Computed values

formula & system & method & remark & In 1s binding energy shift without final-state effects, relative to the In average in the defect-free film [eV] & ΔEB(In 1s, initial state) with respect to the same site in the defect-free cell [eV] \\
\hline
amorphous InGaZnO4 (cooled at 270 K/ps) & In atom (bonded to 5 O; 2.70 Å from the defect) at interstitial H (charge +1; as a hydroxyl; nearest metals Zn at 2.6 Å, Ga at 2.7 Å, In at 2.7 Å, Zn at 2.7 Å and Zn at 2.8 Å) & r2SCAN meta-GGA & not checked against measurements; a learned potential made the glass; without the cell's charged background, about 0.2 eV higher per unit of positive charge; with the core hole its sign may differ & 0.18 & 0.24 \\
amorphous In-Ga-Zn oxide (In:Ga:Zn = 2:1:1) & In atom (bonded to 5 O; 3.94 Å from the defect) at an O vacancy (charge +2; the missing O was bonded to 1 In, 1 Ga and 2 Zn; nearest metals Zn at 1.9 Å, In at 2.4 Å, Zn at 2.8 Å, Ga at 2.8 Å and Ga at 3.6 Å) & r2SCAN meta-GGA & not checked against measurements; a learned potential made the glass; includes a lasting rearrangement of the glass; without the cell's charged background, about 0.2 eV higher per unit of positive charge; with the core hole its sign may differ & 0.53 & 0.45 \\
amorphous InGaZnO_x (In/Ga/Zn molar ratio 3/1/2) & In atom (bonded to 6 O; 2.63 Å from the defect) at an O vacancy (charge +2; the missing O was bonded to 3 In and 1 Zn; nearest metals Zn at 1.9 Å, In at 2.3 Å, In at 2.4 Å, In at 2.6 Å and In at 3.4 Å) & r2SCAN meta-GGA & not checked against measurements; a learned potential made the glass; includes a lasting rearrangement of the glass; without the cell's charged background, about 0.2 eV higher per unit of positive charge; with the core hole its sign may differ & -0.36 & -0.38 \\
amorphous indium gallium oxide with an atomic In:Ga ratio of 2:1 & In atom (bonded to 6 O; 3.73 Å from the defect) at an O vacancy (charge 0; the missing O was bonded to 4 In; nearest metals In at 1.9 Å, In at 2.1 Å, In at 2.2 Å, In at 2.6 Å and In at 3.6 Å) & r2SCAN meta-GGA & not checked against measurements; a learned potential made the glass; it may ionize in a larger cell; with the core hole its sign may differ & 0.06 & 0.03 \\
amorphous In2O3 & In atom (bonded to 5 O and 1 H; to 6 O without the defect; 1.96 Å from the defect) at an O vacancy holding one H (charge -1; as H on metal; the missing O was bonded to 3 In; nearest metals In at 1.4 Å, In at 1.9 Å, In at 2.3 Å, In at 3.1 Å and In at 3.8 Å) & r2SCAN meta-GGA & not checked against measurements; a learned potential made the glass; metals trap two of the electrons, and in HSE06 such forms are almost never as stable as charge +1; without the cell's charged background, about 0.2 eV higher per unit of positive charge; with the core hole its sign may differ & 0.29 & 0.27 \\
amorphous InGaZnO_x (In/Ga/Zn molar ratio 10/1/1) & In atom (bonded to 5 O; 3.83 Å from the defect) at an O vacancy holding one H (charge +1; as H on metal; the missing O was bonded to 2 In and 1 Ga; nearest metals Ga at 2.0 Å, In at 2.4 Å, In at 2.7 Å, In at 3.1 Å and In at 3.3 Å) & r2SCAN meta-GGA & not checked against measurements; a learned potential made the glass; without the cell's charged background, about 0.2 eV higher per unit of positive charge; with the core hole its sign may differ & -0.20 & 0.03 \\
amorphous InGaZnO_x (In/Ga/Zn molar ratio 2/1/2) & In atom (bonded to 4 O; to 5 O without the defect; 2.44 Å from the defect) at an O vacancy (charge +2; the missing O was bonded to 2 In, 1 Ga and 1 Zn; nearest metals Ga at 2.1 Å, Zn at 2.4 Å, In at 2.4 Å, In at 2.6 Å and Ga at 3.2 Å) & r2SCAN meta-GGA & not checked against measurements; a learned potential made the glass; without the cell's charged background, about 0.2 eV higher per unit of positive charge; with the core hole its sign may differ & 0.58 & 0.49 \\
amorphous InGaZnO_x (In/Ga/Zn molar ratio 1/1/2) & In atom (bonded to 6 O; 3.98 Å from the defect) at an O vacancy holding two H (charge +2; as one H on metal and a hydroxyl; the missing O was bonded to 1 In and 3 Zn; nearest metals Zn at 2.0 Å, Zn at 2.0 Å, In at 2.1 Å, Zn at 2.4 Å and Zn at 3.6 Å) & r2SCAN meta-GGA & not checked against measurements; a learned potential made the glass; without the cell's charged background, about 0.2 eV higher per unit of positive charge; with the core hole its sign may differ & 0.04 & 0.04 \\